Simulation summary

We ran r²SCAN with a full core hole on an O atom (neighbours Zn at 1.96 Å (which has 4 O), Zn at 1.98 Å (5 O), In at 2.13 Å (5 O), Zn at 2.23 Å (4 O)) in indium zinc oxide (amorphous, 1 In per 5 Zn) (defect-free, melt-quenched sample 2, broadened by 1 eV, energy scale aligned to the experimental peak of ZnO) (remark: not checked against measurements; a learned potential made the glass) and found that its peak cross-section of the O K-edge absorption (1st of 3 peaks) is 0.94 Mb, its peak cross-section of the O K-edge absorption (2nd of 3 peaks) is 0.89 Mb and its peak cross-section of the O K-edge absorption (3rd of 3 peaks) is 0.52 Mb.
We ran r²SCAN with half a core hole on an O atom (neighbours Ga at 1.87 Å (which has 4 O), Zn at 1.93 Å (4 O), Zn at 2.00 Å (5 O), Zn at 2.01 Å (4 O)) in gallium zinc oxide (amorphous, 1 Ga per 2 Zn) (defect-free, melt-quenched sample 2, broadened by 1 eV, energy scale aligned to the experimental peak of ZnO) (remark: not checked against measurements; a learned potential made the glass) and found that its peak cross-section of the O K-edge absorption (1st of 3 peaks) is 0.92 Mb, its peak cross-section of the O K-edge absorption (2nd of 3 peaks) is 1.19 Mb and its peak cross-section of the O K-edge absorption (3rd of 3 peaks) is 0.39 Mb.
When an O atom (neighbours Ga at 1.84 Å (which has 4 O), Ga at 1.88 Å (4 O), Ga at 2.00 Å (6 O)) in indium gallium oxide (amorphous, 1 In per 2 Ga) (defect-free, melt-quenched sample 8, broadened by 1 eV, energy scale aligned to the experimental peak of ZnO) is calculated with LAK with a full core hole on r²SCAN geometries (remark: not checked against measurements; a learned potential made the glass), the peak cross-section of the O K-edge absorption (1st of 3 peaks) is 1.29 Mb, the peak cross-section of the O K-edge absorption (2nd of 3 peaks) is 0.72 Mb and the peak cross-section of the O K-edge absorption (3rd of 3 peaks) is 0.79 Mb.
When an O atom (neighbours Zn at 1.97 Å (which has 4 O), In at 2.10 Å (6 O), In at 2.19 Å (4 O), In at 2.42 Å (7 O); 3.58 Å from the defect) at an O vacancy (charge 0; the missing O was bonded to 3 In and 1 Ga; nearest metals In at 1.9 Å, In at 2.1 Å, In at 2.3 Å, Ga at 2.9 Å and Zn at 3.3 Å) in amorphous In-Ga-Zn oxide (In:Ga:Zn = 3:1:2) (1 eV broadening, energy scale calibrated to ZnO's measured peak) is calculated with r²SCAN with a full core hole (remark: not checked against measurements; a learned potential made the glass), the peak cross-section of the O K-edge absorption (1st of 4 peaks) is 0.94 Mb, the peak cross-section of the O K-edge absorption (2nd of 4 peaks) is 0.84 Mb, the peak cross-section of the O K-edge absorption (3rd of 4 peaks) is 0.59 Mb and the peak cross-section of the O K-edge absorption (4th of 4 peaks) is 0.38 Mb.
When an O atom (neighbours Ga at 1.89 Å (which has 4 O), In at 2.11 Å (5 O), Ga at 2.16 Å (5 O), In at 2.21 Å (6 O)) in a-InGaZnO (In:Ga:Zn = 1:4:1) (defect-free, melt-quenched sample 2, broadened by 1 eV, energy scale aligned to the experimental peak of ZnO) is calculated with LAK with a full core hole on r²SCAN geometries (remark: not checked against measurements; a learned potential made the glass), the peak cross-section of the O K-edge absorption (1st of 4 peaks) is 1.02 Mb, the peak cross-section of the O K-edge absorption (2nd of 4 peaks) is 0.98 Mb, the peak cross-section of the O K-edge absorption (3rd of 4 peaks) is 0.67 Mb and the peak cross-section of the O K-edge absorption (4th of 4 peaks) is 0.37 Mb.
When an O atom (neighbours In at 2.14 Å (which has 6 O), In at 2.15 Å (7 O), In at 2.19 Å (6 O), In at 2.26 Å (5 O)) in indium zinc oxide (amorphous, 5 In per 1 Zn) (defect-free, melt-quenched sample 6, broadened by 1 eV, energy scale aligned to the experimental peak of ZnO) is calculated with r²SCAN with half a core hole (remark: not checked against measurements; a learned potential made the glass), the peak cross-section of the O K-edge absorption (1st of 2 peaks) is 1.29 Mb and the peak cross-section of the O K-edge absorption (2nd of 2 peaks) is 1.16 Mb.
We ran r²SCAN with half a core hole on an O atom (neighbours In at 2.12 Å (which has 4 O), In at 2.15 Å (5 O), Zn at 2.15 Å (4 O); 2.22 Å from the defect) at an O vacancy (charge +2; the missing O was bonded to 1 In, 1 Ga and 1 Zn; nearest metals In at 1.8 Å, Zn at 2.1 Å, Ga at 2.5 Å, Zn at 2.8 Å and Zn at 3.1 Å) in low-density amorphous InGaZnO4 (5.24 g/cm³) (smeared by 1 eV, energy axis anchored to the peak position measured for ZnO) (remark: not checked against measurements; a learned potential made the glass; includes a lasting rearrangement of the glass) and found that its peak cross-section of the O K-edge absorption (1st of 3 peaks) is 1.14 Mb, its peak cross-section of the O K-edge absorption (2nd of 3 peaks) is 1.01 Mb and its peak cross-section of the O K-edge absorption (3rd of 3 peaks) is 0.60 Mb.
We ran r²SCAN with half a core hole on an O atom (neighbours Ga at 1.79 Å (which has 4 O), Ga at 1.86 Å (5 O), Ga at 1.95 Å (5 O)) in amorphous-phase Ga2O3 (defect-free, melt-quenched sample 8, broadened by 1 eV, energy scale aligned to the experimental peak of ZnO) (remark: not checked against measurements; a learned potential made the glass) and found that its peak cross-section of the O K-edge absorption (the only peak) is 1.22 Mb.
When an O atom (neighbours Zn at 1.90 Å (which has 4 O), Zn at 1.94 Å (4 O), Zn at 1.95 Å (4 O), Zn at 1.99 Å (4 O)) in gallium zinc oxide (amorphous, 1 Ga per 5 Zn) (defect-free, melt-quenched sample 7, broadened by 1 eV, energy scale aligned to the experimental peak of ZnO) is calculated with LAK with a full core hole on r²SCAN geometries (remark: not checked against measurements; a learned potential made the glass), the peak cross-section of the O K-edge absorption (1st of 3 peaks) is 0.73 Mb, the peak cross-section of the O K-edge absorption (2nd of 3 peaks) is 1.00 Mb and the peak cross-section of the O K-edge absorption (3rd of 3 peaks) is 0.45 Mb.
When an O atom (of a hydroxyl; neighbours Ga at 1.90 Å (which has 5 O), Zn at 2.02 Å (4 O); H at 0.973 Å; 0.97 Å from the defect) at interstitial H (charge +1; as a hydroxyl; nearest metals Ga at 2.4 Å, Ga at 2.4 Å, Zn at 2.5 Å, Zn at 2.6 Å and Zn at 2.9 Å) in gallium zinc oxide (amorphous, 1 Ga per 1 Zn) (smeared by 1 eV, energy axis anchored to the peak position measured for ZnO) is calculated with r²SCAN with a full core hole (remark: not checked against measurements; a learned potential made the glass), the peak cross-section of the O K-edge absorption (1st of 2 peaks) is 1.28 Mb and the peak cross-section of the O K-edge absorption (2nd of 2 peaks) is 0.99 Mb.
We ran LAK with a full core hole on r²SCAN geometries on an O atom (neighbours Ga at 1.88 Å (which has 4 O), Ga at 1.92 Å (5 O), Ga at 1.92 Å (5 O)) in indium gallium oxide (amorphous, 1 In per 5 Ga) (defect-free, melt-quenched sample 4, broadened by 1 eV, energy scale aligned to the experimental peak of ZnO) (remark: not checked against measurements; a learned potential made the glass) and found that its peak cross-section of the O K-edge absorption (1st of 3 peaks) is 1.17 Mb, its peak cross-section of the O K-edge absorption (2nd of 3 peaks) is 0.83 Mb and its peak cross-section of the O K-edge absorption (3rd of 3 peaks) is 0.76 Mb.
We ran r²SCAN with half a core hole on an O atom (neighbours Ga at 1.91 Å (which has 4 O), Zn at 2.05 Å (4 O), In at 2.27 Å (5 O), In at 2.32 Å (5 O); 2.73 Å from the defect) at an O vacancy (charge 0; the missing O was bonded to 3 In; nearest metals In at 1.7 Å, In at 1.9 Å, In at 2.0 Å, In at 3.6 Å and Zn at 3.7 Å) in a-InGaZnO (In:Ga:Zn = 3:1:1) (smeared by 1 eV, energy axis anchored to the peak position measured for ZnO) (remark: not checked against measurements; a learned potential made the glass) and found that its peak cross-section of the O K-edge absorption (1st of 3 peaks) is 1.16 Mb, its peak cross-section of the O K-edge absorption (2nd of 3 peaks) is 0.86 Mb and its peak cross-section of the O K-edge absorption (3rd of 3 peaks) is 0.42 Mb.
We ran r²SCAN with half a core hole on an O atom (neighbours Zn at 1.95 Å (which has 4 O), Zn at 1.96 Å (4 O), In at 2.10 Å (3 O), In at 2.51 Å (5 O); 2.86 Å from the defect) at an O vacancy (charge 0; the missing O was bonded to 1 In and 2 Zn; nearest metals In at 1.2 Å, Zn at 1.8 Å, Zn at 1.8 Å, In at 3.4 Å and Zn at 3.5 Å) in indium zinc oxide (amorphous, 1 In per 1 Zn) (smeared by 1 eV, energy axis anchored to the peak position measured for ZnO) (remark: not checked against measurements; a learned potential made the glass) and found that its peak cross-section of the O K-edge absorption (1st of 5 peaks) is 0.93 Mb, its peak cross-section of the O K-edge absorption (2nd of 5 peaks) is 0.92 Mb, its peak cross-section of the O K-edge absorption (3rd of 5 peaks) is 0.97 Mb, its peak cross-section of the O K-edge absorption (4th of 5 peaks) is 0.52 Mb and its peak cross-section of the O K-edge absorption (5th of 5 peaks) is 0.49 Mb.
We ran r²SCAN with a full core hole on an O atom (neighbours In at 2.13 Å (which has 6 O), In at 2.17 Å (5 O), In at 2.18 Å (5 O), In at 2.24 Å (5 O)) in amorphous In-Zn oxide (In:Zn = 2:1) (defect-free, quenched sample 2, 1 eV broadening, energy scale calibrated to ZnO's measured peak) (remark: not checked against measurements; a learned potential made the glass) and found that its peak cross-section of the O K-edge absorption (1st of 2 peaks) is 1.04 Mb and its peak cross-section of the O K-edge absorption (2nd of 2 peaks) is 0.79 Mb.
We ran r²SCAN with a full core hole on an O atom (of a hydroxyl; neighbours Ga at 1.92 Å (which has 4 O), Zn at 2.01 Å (4 O), Zn at 2.18 Å (4 O); H at 0.985 Å; 0.98 Å from the defect) at interstitial H (charge +1; as a hydroxyl; nearest metals Ga at 2.4 Å, Zn at 2.5 Å, Ga at 2.7 Å, Ga at 2.8 Å and Zn at 2.8 Å) in gallium zinc oxide (amorphous, 2 Ga per 1 Zn) (smeared by 1 eV, energy axis anchored to the peak position measured for ZnO) (remark: not checked against measurements; a learned potential made the glass) and found that its peak cross-section of the O K-edge absorption (the only peak) is 1.72 Mb.
When an O atom (neighbours Ga at 1.93 Å (which has 5 O), Zn at 1.96 Å (4 O), Zn at 2.07 Å (5 O), In at 2.30 Å (6 O)) in amorphous In-Ga-Zn oxide (In:Ga:Zn = 2:1:3) (defect-free, quenched sample 5, 1 eV broadening, energy scale calibrated to ZnO's measured peak) is calculated with r²SCAN with half a core hole (remark: not checked against measurements; a learned potential made the glass), the peak cross-section of the O K-edge absorption (1st of 4 peaks) is 1.03 Mb, the peak cross-section of the O K-edge absorption (2nd of 4 peaks) is 0.95 Mb, the peak cross-section of the O K-edge absorption (3rd of 4 peaks) is 0.85 Mb and the peak cross-section of the O K-edge absorption (4th of 4 peaks) is 0.59 Mb.
We ran r²SCAN with a full core hole on an O atom (neighbours Zn at 1.94 Å (which has 4 O), Zn at 1.97 Å (4 O), Zn at 2.07 Å (4 O), In at 2.14 Å (6 O)) in indium zinc oxide (amorphous, 1 In per 2 Zn) (defect-free, melt-quenched sample 2, broadened by 1 eV, energy scale aligned to the experimental peak of ZnO) (remark: not checked against measurements; a learned potential made the glass) and found that its peak cross-section of the O K-edge absorption (1st of 4 peaks) is 1.25 Mb, its peak cross-section of the O K-edge absorption (2nd of 4 peaks) is 1.08 Mb, its peak cross-section of the O K-edge absorption (3rd of 4 peaks) is 0.90 Mb and its peak cross-section of the O K-edge absorption (4th of 4 peaks) is 0.45 Mb.
When an O atom (neighbours Ga at 1.83 Å (which has 4 O), In at 2.13 Å (5 O), In at 2.16 Å (6 O)) in a-InGaZnO (In:Ga:Zn = 2:1:1) (defect-free, melt-quenched sample 5, broadened by 1 eV, energy scale aligned to the experimental peak of ZnO) is calculated with r²SCAN with a full core hole (remark: not checked against measurements; a learned potential made the glass), the peak cross-section of the O K-edge absorption (1st of 4 peaks) is 0.93 Mb, the peak cross-section of the O K-edge absorption (2nd of 4 peaks) is 0.86 Mb, the peak cross-section of the O K-edge absorption (3rd of 4 peaks) is 0.81 Mb and the peak cross-section of the O K-edge absorption (4th of 4 peaks) is 0.63 Mb.